{"formula": "3C-silicon carbide", "case": "Ga substituting for Si (Ga_Si), 3C polytype, charge 0, spin 1/2, about C3v symmetry, nucleus: Si with 4 C at 1.88 to 1.89 Å, 3.47 Å from the atom with the most spin, mean of 3 alike", "xc": "DFT-HSE06", "remark": "the isotropic part lacks core polarization", "²⁹Si isotropic hyperfine coupling constant [MHz]": 6.43, "anisotropic ²⁹Si hyperfine constant b (A∥ = a + 2b) [MHz]": -0.15}
{"formula": "diamond cubic Si", "sg": "Fd-3m", "case": "Au on Si's site next to Ga on Si's site, charge 0, spin 1, about C3v symmetry, nucleus: Si with 3 Si at 2.34 to 2.37 Å and 1 Ga at 2.39 Å, 4.01 Å from the atom with the most spin, mean of 3 alike", "xc": "PBEsol on HSE06 geometries", "remark": "the ground state is unsure; the isotropic part lacks core polarization", "²⁹Si isotropic hyperfine coupling constant [MHz]": -5.92, "anisotropic ²⁹Si hyperfine constant b (A∥ = a + 2b) [MHz]": -2.12}
{"formula": "alpha-quartz silica", "sg": "P3₂21", "case": "Na-Ga pair (Naᵢ–Ga_Si), charge +1, spin 1/2, about C1 symmetry, nucleus: Si with 4 O at 1.60 to 1.62 Å, 3.68 Å from the atom with the most spin", "xc": "r2SCAN on HSE06 geometries", "remark": "HSE06, which gave the structure, may spread the hole too far; the isotropic part lacks core polarization", "²⁹Si isotropic hyperfine coupling constant [MHz]": 5.97, "anisotropic ²⁹Si hyperfine constant b (A∥ = a + 2b) [MHz]": -0.28}
{"formula": "zinc-blende Si₀.₅Ge₀.₅", "case": "Ga-Ga pair (Ga_Si–Ga_Si), an ordered alloy, charge -1, spin 1/2, about C2v symmetry, nucleus: Si with 4 Ge at 2.40 Å, 9.92 Å from the atom with the most spin, mean of 2 alike", "xc": "DD-PBE0 on HSE06 geometries", "remark": "the cell is far too small for this state; the isotropic part lacks core polarization", "²⁹Si isotropic hyperfine coupling constant [MHz]": -0.57, "anisotropic ²⁹Si hyperfine constant b (A∥ = a + 2b) [MHz]": -1.77}
{"formula": "tetragonal HfSiO₄ (hafnium silicate)", "sg": "I4₁/amd", "case": "Si-Si pair (Si_Hf–Si_Hf), charge -1, spin 1/2, about C1 symmetry, nucleus: Si with 4 O at 1.67 to 2.07 Å, part of the defect and with the most spin", "xc": "r2SCAN on HSE06 geometries", "remark": "this charge is never the stable one; the isotropic part lacks core polarization", "²⁹Si isotropic hyperfine coupling constant [MHz]": -1641, "anisotropic ²⁹Si hyperfine constant b (A∥ = a + 2b) [MHz]": -56.3}
{"formula": "Si2N2O", "sg": "Cmc21", "case": "Co on Si's site, charge +1, spin 3, about C1 symmetry, nucleus: Si with 1 O at 1.63 Å and 3 N at 1.71 Å, 3.18 Å from the atom with the most spin", "xc": "PBEsol on HSE06 geometries", "remark": "not a gapped ground state in this method; the isotropic part lacks core polarization", "²⁹Si isotropic hyperfine coupling constant [MHz]": -3.55, "anisotropic ²⁹Si hyperfine constant b (A∥ = a + 2b) [MHz]": -0.76}
{"formula": "beta-silicon nitride", "case": "Ag substituting for Si (Ag_Si), charge +1, spin 2, about Cs symmetry, nucleus: Si with 4 N at 1.69 to 1.74 Å, 3.6 Å from the atom with the most spin, mean of 2 alike", "xc": "DFT-HSE06", "remark": "the ground state is unsure; the isotropic part lacks core polarization", "²⁹Si isotropic hyperfine coupling constant [MHz]": 5.69, "anisotropic ²⁹Si hyperfine constant b (A∥ = a + 2b) [MHz]": 0.24}
{"formula": "HfO2", "sg": "Pca21", "case": "Si on Hf's site next to a vacancy of O, charge +1, spin 1/2, on the O site with 4 Hf at a mean 2.18 Å, about C1 symmetry, nucleus: Si with 5 O at 1.74 to 1.86 Å, part of the defect, 3.77 Å from the atom with the most spin", "xc": "DD-PBE0 on HSE06 geometries", "remark": "the electron may be partly the host's own; the isotropic part lacks core polarization", "²⁹Si isotropic hyperfine coupling constant [MHz]": -6.96, "anisotropic ²⁹Si hyperfine constant b (A∥ = a + 2b) [MHz]": -0.38}